Simulation summary

trigonal Ba-Sn compound BaSn2 (P-3m1) was studied in DFT-r2SCAN, where its density equals 5.77 g/cm³, its energy above competing phases equals -51 meV/atom, its cohesive energy equals 3.55 eV/atom and its states at Fermi level equals 0.04 per eV per atom.
orthorhombic Cu2CdSiSe4 (Pmn2_1) was studied in AMSET without the carriers' screening of phonons (r2SCAN's bands fitted to HSE06's, with spin-orbit coupling), where its share of polar phonons in the pure crystal's scattering of holes at 600 K equals 97 %, its ratio of the best axis's peak power factor with holes at 600 K by AMSET to the worst axis's at that doping equals 4.1, its peak power factor with holes at 600 K by AMSET along the best axis equals 18.3 μW/(cm K²), its conductivity with 10¹⁹ holes per cm³ at 600 K by AMSET equals 18 S/cm and its mobility with 10¹⁹ holes per cm³ at 600 K by AMSET equals 12 cm²/(V s).
Within DFT-r2SCAN, monoclinic lanthanum copper germanide (La3Cu2Ge4) (C2/m) is found to have an energy of formation of -0.82 eV/atom.
orthorhombic scandium copper selenide (Sc2CuSe) (Cmcm) was studied in r2SCAN, harmonic, where its lowest optical phonon at Γ (negative if imaginary) by r2SCAN equals 75 cm⁻¹, its highest phonon at Γ without the LO shift by r2SCAN equals 255 cm⁻¹, its lowest phonon among the waves that double the cell (negative if imaginary) by r2SCAN equals 35 cm⁻¹, its most imaginary phonon (negative, or 0 if there is none) by r2SCAN equals 0 cm⁻¹, its top of the phonon spectrum by r2SCAN equals 256 cm⁻¹ and its mean phonon frequency by r2SCAN equals 163 cm⁻¹.
tetragonal Sr-Ag-Sn compound SrAg2Sn2 (I4/mmm) was studied in r2SCAN+rVV10, where its density equals 7.13 g/cm³, its energy above competing phases equals -9 meV/atom, its cohesive energy equals 3.44 eV/atom and its states at Fermi level equals 0.31 per eV per atom.
Within DFT-r2SCAN, the (11-23) face of rhombohedral calcium copper sulfide (CaCu3S3) (R-3) is found to have a surface energy of 0.37 J/m2.
Within r2SCAN+rVV10, orthorhombic CuPS (Pnma) is found to have a net moment of 0.00 μB/atom.
orthorhombic Y-Ga-Al compound Y6Ga2Al (Pnma) was studied in DFT-r2SCAN, where its density equals 4.89 g/cm³, its energy above competing phases equals 38 meV/atom, its cohesive energy equals 4.22 eV/atom and its states at Fermi level equals 0.60 per eV per atom.
the (100) monoclinic GaAlO3 surface (C2/m) was studied in DFT-r2SCAN, where its ionization energy equals 7.11 eV.
Within DFT-r2SCAN, orthorhombic niobium germanide (Nb5Ge) (Cmmm) is found to have a spread of the superconducting gap over the Fermi surface in r2SCAN, with any correction for spin-orbit coupling of 43 %, a London penetration depth without defects in r2SCAN, with any correction for spin-orbit coupling of 66 nm, a coherence length without defects in r2SCAN, with any correction for spin-orbit coupling of 151 nm, a product of λ and the phonons' mean square energy in r2SCAN, with any correction for spin-orbit coupling of 202 meV² and a logarithmic mean energy of the phonons that couple in r2SCAN, with any correction for spin-orbit coupling of 16.3 meV.
Within phonons at Γ and the response to a field (r2SCAN+rVV10), PbSb2Te4 (R-3m) (temperature: 600, bands: hse06, carriers: holes, doping: 19) is found to have a static permittivity, as AMSET was given it of 156.1 and a polar phonon's effective energy of 17 meV.
Within r2SCAN+rVV10, from the Fermi surface, Chevrel phase CaMo6Se8 is found to have a mean plasma frequency of 1.10 eV.
orthorhombic magnesium titanium nitride (MgTi4N5) (Immm) was studied in DFT-r2SCAN, where its root-mean-square Fermi velocity equals 5.54 10⁵ m/s, its plasma frequency along a equals 4.93 eV, its plasma frequency along b equals 6.32 eV and its plasma frequency along c equals 3.24 eV.
Within the bands' velocities (r2SCAN, with PBEsol's spin-orbit correction), tetragonal Sc-Pt-Cu compound ScPtCu2 (I4/mmm) (spin-orbit: if heavy) is found to have a plasma energy in r2SCAN, with any correction for spin-orbit coupling of 5.00 eV.
Within DFT-r2SCAN, the (110) surface of ZnSb2O6 (P42/mnm) is found to have an ionization energy of 7.60 eV.
Within derived from AMSET without the carriers' screening of phonons (r2SCAN's bands fitted to HSE06's, with spin-orbit coupling), and from the phonons' Boltzmann equation (r2SCAN), rhombohedral barium tungsten oxide (Ba3W2O9) (R-3c) is found to have a peak figure of merit with electrons at 900 K for the lattice scaled from 300 K of 0.073.